ωB97M-V/SMD//B3LYP-D4 with no outer waters and a literature proton hydration energy run on H⁺ release from aqueous [Sr(C2H4NO2)(H2O)7]⁺ to form dissolved [Sr(C2H4NO2)(OH)(H2O)6], ligand, in any protonation state: glycinate (remark: this method missed its lab check; the method's mean absolute error on like measurements is 4.1 log units) finished: pK_a at 25 °C = 16.8, standard Gibbs free energy of reaction at 25 °C = 95.7 kJ mol⁻¹
DFT (r2SCAN) run on zinc-blende InAs in F-43m, La on In's site, neutral finished: off-centre shift of lanthanum relative to the lattice site = 0.00 Å
harmonic transition-state theory on optB88-vdW//rev-vdW-DF2 run on reaction Si3H8* → SiH3SiH2SiH2* + H* on Si-terminated NbSi2(10-12) precovered with 3.9 N(CH3)2 per nm², cell cross-section 1.53 nm^2 (remark: the same calculation in rev-vdW-DF2 missed its lab check on clean surfaces' barriers; the layer rearranges into a higher form than its reference, and a lower one may exist; an adsorbate has partly split; an adsorbed state may be short-lived; the surface itself rearranges) finished: log10 of the reverse reaction rate per site in s⁻¹ at unit coverages and 300 °C = 5.9
hybrid DFT (HSE06) run on m-HfO2, (H_i + Ba_Hf) complex, total spin moment of 1 μB in the -2 charge state and 0 μB in the -3 charge state (remark: one charge is never the lowest (negative U); such values missed their lab check) finished: photoluminescence linewidth at 0 K for recombination of a conduction-band electron with the defect in charge state -2 = 0.67 eV
HSE06-D3//r2SCAN+rVV10 run on SiH3(NiPr2) adsorbed on germanium (100)-(2×1) with one OH and one H on every dimer, the OH groups lined up on the same side of the row, non-dissociative adsorption, θ = 0.78 nm⁻² (remark: not checked against measurements; at best metastable, as a reacted form is lower in r2SCAN+rVV10) finished: Ead (negative values indicate attraction to the surface) = -0.75 eV
r2SCAN+rVV10 run on bare β-Si3N4(0001), C atom (bonded to 3 H and Si; one of 2 alike) of intact adsorbed SiMe2(NMe2)2, coverage 0.67 per nm² (remark: the surface is metastable, as it has a lower form; at best metastable, as a reacted form is lower) finished: interatomic distance between bonded C and H atoms = 1.09 Å, interatomic distance between bonded C and Si atoms = 1.89 Å, vertical offset Δz from the highest non-H atom of the pre-adsorption surface = 3.9 Å
rev-vdW-DF2 with HSE06 band edges run on ordered In0.25Al0.75As in P-43m, Gd_In, ordered compound, μi set to the pure elements (remark: the guest's 4f shell is frozen; not checked against measurements) finished: formation energy for EF in the middle of the band gap = -0.50 eV, favoured charge state with the Fermi energy at the middle of the band gap = 0.00 e
DFT (r2SCAN) run on interstitial H near the interface of HfO2 on GaN(0001), 1.1 Å into the amorphous HfO2 from interface 1, the Ga face, (0001), of GaN against HfO2, bonded to 1 O at charge +1, bonded to 1 Ga + 1 Hf at charge -1, Fermi level at the VBM of GaN, against H2 molecules (remark: one site in one model; its depth differs with its charge; not checked against measurements) finished: ΔHf (q = -1) = 3.35 eV
rev-vdW-DF2 run on (110) face of bare tantalum, ordered monolayer of the phosphonic acid C18H39O3P (R-PO(OH)2 → RPO3* + H2, R = octadecyl), coverage 5.21 molecules nm⁻², 2 per surface cell finished: tail gauche bond count = 0 per cell, average number of bonds to the surface = 5.5 per molecule, average O–Ta bond length (molecule–surface) = 2.30 Å
LAK on r2SCAN geometries run on amorphous In-Ga oxide (In:Ga = 1:5), O atom (bonded to 1 In and 3 Ga; to 3 Ga without the defect; 2.57 Å from the defect) at interstitial H (charge -1; as H on metal; nearest metals Ga at 1.7 Å, Ga at 1.8 Å, Ga at 2.7 Å, Ga at 3.2 Å and Ga at 3.2 Å) (remark: such values missed their lab check; a learned potential made the glass; usually not the lowest form at this charge) finished: ¹⁷O quadrupolar coupling constant C_Q = 1.72 MHz
ωB97X-D3(BJ) run on Rh(CH2CHCH2)(CO) + GeH4 → RhH(CH2CHCH2)(GeH3)(CO) (gas phase, oxidative addition) finished: Rh Hirshfeld charge (first reactant) = 0.19 e, internuclear distance of the reacting Ge–H bond in the second reactant = 1.53 Å, MBO of the reacting Ge–H bond in reactant 2 = 0.96, germanium partial charge in reactant 2 (Hirshfeld scheme) = 0.24 e
DFT (r2SCAN) run on Rh in Fm-3m, interstitial-interstitial C–O complex, supercell, N_sites = 108 finished: C–O separation in the most stable configuration found = 4.15 Å